Simulation summary

DFT-PBE predicts that Ga substituting for Al (Ga_Al) in Cr3Si-type Mo3Al (1 in 8) has a lattice parameter along the a axis of 4.965 angstrom, an average nearest-neighbor distance at the 12-coordinate dopant site of 2.778 angstrom and a volume change per atom of -0.013 %. DFT-PBEsol predicts that Ga substituting for Zn (Ga_Zn) (site 5 of 6) in Zn3SeTe2 [Cm, No. 8] (16.7% Ga) has a lattice parameter along the a axis of 15.60 angstrom, a lattice parameter b of 4.218 angstrom, a lattice constant c of 10.11 angstrom, an average nearest-neighbor distance at the 4-coordinate dopant site of 2.693 angstrom and a volume change per atom of 2.541 %. r²SCAN+rVV10 gives W3MoS8 [Pmm2, No. 25] a lattice parameter along the a axis of 3.174 angstrom, a lattice parameter b of 12.46 angstrom and a lattice constant c of 5.498 angstrom. DFT-PBEsol gives Au substituting for Mg (Au_Mg) (12-fold site) in Mg2In [P-62m, No. 189] (8.33% Au) a lattice parameter along the a axis of 8.232 angstrom, a lattice constant c of 3.348 angstrom, an average nearest-neighbor distance at the 12-coordinate dopant site of 3.096 angstrom and a volume change per atom of -2.590 %.